RPBE//rev-vdW-DF2 run on the reaction Rh(hfac)(CO)2* → Rh(CF3C(O)CC(CF3)O)(CO)2* + H* on Rh(211) precovered with 4.5 Si per nm², 1.78 nm² cell, hfac: hexafluoroacetylacetonate (remark: it binds differently on the clean surface) finished: ΔΔE_TS (covered − clean, each vs. gas phase) = 0.35 eV
rev-vdW-DF2 run on *HI → *H + *I on Mo(321), I precoverage 6.3 atoms/nm², in-plane cell area 1.11 nm² (remark: this method missed its lab check on clean surfaces' barriers; the clean surface's value is doubtful) finished: ΔΔE_TS (covered − clean, each vs. gas phase) = 0.43 eV
rev-vdW-DF2 run on N2O(a) → N2(a) + O(a) on Ru(0001) precovered with 1.3 2,3-dimethylbutadiene/nm², 1.59 nm² cell, dmbd: 2,3-dimethylbutadiene (remark: this method missed its lab check on clean surfaces' barriers; the clean surface's value is doubtful; the clean surface's cell may differ in width) finished: ΔΔE_TS (covered − clean, each vs. gas phase) = 0.00 eV
RPBE//rev-vdW-DF2 run on reaction SiH3CH3* → CH3* + SiH3* on Co/Si-terminated CoSi(100) precovered with 4.3 PF3 per nm², in-plane cell area 1.17 nm² (remark: the clean surface's value is doubtful) finished: ΔΔE_TS (covered − clean, each vs. gas phase) = 1.18 eV
r2SCAN+rVV10//rev-vdW-DF2 run on reaction Ir(EtCp)(cod)* → Ir(cyclo[CCH2CH2CHCHCH2CH2CH])(EtCp)* + H* on Ir(211) precovered with 7.7 CO per nm², 1.82 nm² cell, cod: 1,5-cyclooctadiene (remark: the same calculation in rev-vdW-DF2 missed its lab check on clean surfaces' barriers; the barrier may be too high, as the path starts above the reactants' lowest state; the clean surface was searched harder than the layer; it binds differently on the clean surface) finished: ΔΔE_TS (covered − clean, each vs. gas phase) = 4.23 eV
optB88-vdW//rev-vdW-DF2 run on decomposition of MoO* to Mo* and O* on the (110) surface of Mo3Si, Si-terminated and precovered with 14.8 Si per nm², in-plane cell area 1.35 nm² (remark: the same calculation in rev-vdW-DF2 missed its lab check on clean surfaces' barriers; the layer has a lower arrangement that the search missed; the barrier may be too high, as the path starts above the reactants' lowest state; the saddle has no imaginary mode on a rigid slab; a lower path, on which other bonds change too, may exist) finished: ΔΔE_TS (covered − clean, each vs. gas phase) = -0.43 eV